Simulation summary

With DFT-r2SCAN, we obtain for KIn2F8 [C2/m] an electron effective mass along [001] of 0.98 mₑ, an effective electron mass along a* of 20 mₑ and an electron effective mass along the b axis of 30 mₑ.
Calculations on Sn₂SeS [Pmn2₁] with r2SCAN+rVV10 yield an electron effective mass along a of 0.18 mₑ, an electron effective mass along [001] of 0.21 mₑ and an electron effective mass along the b axis of 0.52 mₑ.
Calculations on RbSrSbCl6 [P312] with r2SCAN+rVV10 yield an in-plane electron effective mass m*ab of 1.6 mₑ and an electron effective mass along [001] of 1.1 mₑ.
Calculations on VBr₂ [P3̄m1] with r2SCAN+U+rVV10 yield an in-plane electron effective mass m*ab of 2.9 mₑ and an electron effective mass along [001] of 5.9 mₑ.
Calculations on ZnMoF₆ [R3̄] with r2SCAN+U yield an electron effective mass along [001] of 19 mₑ.
Calculations on RbNaNpCl₅ [C2/c] with r2SCAN+rVV10 yield an electron effective mass at 2° from the c axis of 41 mₑ.
Calculations on NH₄B₆PO₁₀(OH)₄·H₂O [P1̄] with r2SCAN+rVV10 yield an effective mass of electrons at an angle of 25° to the crystallographic a axis of 0.53 mₑ, an electron effective mass at 18° from the c axis of 0.63 mₑ and an electron effective mass at 24° from [11̄0] of 0.67 mₑ.
With r2SCAN+U+rVV10, we obtain for KCuFe2Cl8 [P-3] an in-plane electron effective mass m*ab of 12 mₑ.
Calculations on YWN3 [R3c] with DFT-r2SCAN yield an in-plane electron effective mass m*ab of 0.68 mₑ and an electron effective mass along [001] of 0.69 mₑ.
Calculations on RbAu(SeO4)2 [P-1] with DFT-r2SCAN yield an electron effective mass at 28° from [111̄] of 6.7 mₑ, an electron effective mass at 13° from [011] of 12 mₑ and an electron effective mass at 32° from [11̄1] of 37 mₑ.
With r2SCAN+rVV10, we obtain for AlHSe [Pnnm] an electron effective mass along a of 0.53 mₑ, an electron effective mass along [001] of 0.60 mₑ and an electron effective mass along the b axis of 1.3 mₑ.
Calculations on NaGeCl₃ [P2₁/c] with r2SCAN+rVV10 yield an electron effective mass along the b axis of 0.29 mₑ, an effective mass of electrons at an angle of 9° to the crystallographic a axis of 3.0 mₑ and a me* (9° from c*) of 16 mₑ.
With r2SCAN+rVV10, we obtain for C9H7FO [P-1] an effective mass of electrons in the [110] direction of 1.4 mₑ and an electron effective mass at 20° from [11̄0] of 25 mₑ.
With r2SCAN+rVV10, we obtain for Na₄LaNp₃Se₈ [R3̄m] an in-plane electron effective mass m*ab of 0.45 mₑ and an electron effective mass along [001] of 0.74 mₑ.
With r2SCAN+U, we obtain for SrMo(PO₄)₂ [P1̄] an electron effective mass at 7° from [110] of 34 mₑ.
Calculations on C17H16OS [P-1] with r2SCAN+rVV10 yield an effective mass of electrons at an angle of 6° to the crystallographic a axis of 2.5 mₑ, an electron effective mass at 12° from [011] of 16 mₑ and an electron effective mass at 14° from [011̄] of 39 mₑ.